DFT results

- Ag2Se3Zr (space group P1): r2SCAN with spin–orbit coupling r2SCAN gap with the coupling 0.96 eV
- B12H12KNa (space group P1): r2SCAN with spin–orbit coupling r2SCAN gap with the coupling 5.78 eV